First-principles data

the aqueous oxidation of the Si-Si bond of SiH2(SiH3)-SiH3 (a cluster model of silicon) by H2SO5, 3 further explicit waters, etchant at 1 mol/L, its parts already together, one-step oxidation by ωB97M-V/SMD//B3LYP-D4 (remark: this method missed its lab check) -> electronic energy ΔE of the prereaction complex referenced to the free reactants -19.2 kJ mol⁻¹, electronic energy of the transition state relative to the separated reactants (2 Si-O bonds form, Si-Si breaks, O-O breaks and 2 H transfers) 86.6 kJ/mol, ΔEel(separated reactants → product complex) -526.8 kJ mol⁻¹